Calculated properties

[DFT (LDA)] TiNBr [R-3m], +0.75% (0001) biaxial strain: computed bandgap = 0.46 eV
[PET-OMat-S (machine-learned potential)] LuMnOTe₂ [C2/m]: VRH shear modulus G = 18.40 GPa, Young's modulus (Voigt–Reuss–Hill average) = 49.37 GPa, ν (Hill average) = 0.341, aggregate compressional wave velocity VP = 3.163 km/s, polycrystalline transverse sound velocity = 1.553 km/s, θD from elastic constants = 185.8 K
[PET-OMat-S (machine-learned potential)] LaMnIn₅ [P4/mmm]: cell volume per atom = 25.4 Å³ per atom
[DFT-r2SCAN] AuAg3 [Pmm2]: enthalpy of formation = -0.04 eV/atom
[MACE-MPA-0 (machine-learned potential)] Ga₂BN₃ [Imm2]: cell volume per atom = 9.4 Å³ per atom
[DFT-r2SCAN] LiAlO2 [P63/mmc], at 8 GPa: me* = 0.54 m_e
[PBEsol+D3(BJ)] MgZnS₂ [P3m1]: cell volume per atom = 20.3 Å³ per atom
[DFT-r2SCAN] MnCu3 [Pm-3m] (remark: not the ground state): enthalpy of formation = 0.01 eV/atom
[DFT-r2SCAN] Nb₃W₅ [Im-3m]: unit-cell parameter a = 6.422 Å, theoretical density = 15.02 g/cc, ⟨dNN⟩ = 2.781 Å, minimum first-shell distance around W = 2.781 Å, distance from W to its farthest first-shell neighbor = 2.781 Å
[DFT-r2SCAN] Mg2NiO3 [Immm]: unit-cell parameter a = 2.963 Å, unit cell dimension b = 4.181 Å, cell length c = 8.850 Å, theoretical density = 4.703 g/cc, ⟨dNN⟩ = 2.086 Å
[mBEEF] Ta₂Fe₃Ni₄ [C2/m]: DOS near EF (about ±0.2 eV) = 0.687 states/eV per atom, spin polarization near the Fermi level = -43.23 %, largest atomic spin magnetic moment = 2.589 μ_B
[r2SCAN+SOC] TaNb₂Mo₃ [I4/mmm], I4/mmm-ordered, unlike-pair fraction 67%: computed bandgap = 0.00 eV